Calculated properties

ωB97X-D3(BJ) gives gas-phase ligand exchange between ReCl5 and Si2H6 to form ReHCl4 and SiH3SiH2Cl a Re-H distance (new bond in the first product) of 1.63 Å, a Re-H Mayer bond order (new bond in the first product) of 0.94, a Hirshfeld charge on the Re in the first product of 0.43 e, a Si-Cl distance (new bond in the second product) of 2.06 Å, a Si-Cl Mayer bond order (new bond in the second product) of 1.11 and a Hirshfeld charge on the Si at the reaction site in the second product of 0.25 e.